DFT results

| Formula | Symmetry | Case | Functional | Remark | Result |
|---|---|---|---|---|---|
| Ag8InAl6TcF32(22-1) surface | #2 | - | r²SCAN | - | surface energy σ 0.51 J/m^2 |
| Nb3Se2S4(100) surface | #86 | - | PBEsol | - | work function φ 5.10 eV |
| Mn3WO6 | R-3 | - | HSE06 | - | calculated smallest direct band-gap energy Eg,dir 2.75 eV |
| Na2Ba(O2)(SO4) | #36 | - | r2SCAN+rVV10 | - | bulk modulus B0 42 GPa |
| ThMnNi4 | Cmmm | (110) surface | RPBE | - | RPBE-calculated nitrogen adsorption energy ΔE_N* -1.40 eV |
| Ba24ThZr2RuO32 | #123 | - | r2SCANh | the magnetic order is undecided | maximum local magnetic moment 2.19 μB; volume magnetization μ0M 0.04 T |
| LiCa2Si3(111) surface | #69 | - | r²SCAN | - | r2SCAN-calculated energy of nondissociative adsorption of NH3 -0.91 eV |
| Zr2CSb2 | #194 | - | r²SCAN | - | magnetization M 0.00 μ_B/atom |
| MnFeRhSb2(PO4)6 | #146 | - | r2SCAN+U | - | calculated bandgap 1.73 eV |
| AgBiCu15Ga8Al7Te32 | P-4 | (110) surface | r²SCAN | - | surface energy σ 0.33 J/m^2 |
| silver tellurate | #227 | - | r²SCAN | the crystal is unstable | reaction energy for O2 evolution -0.66 eV per molecule |
| CeCmO4 | P4/mmm | - | r²SCAN | - | atomic volume 13.2 Å^3/atom |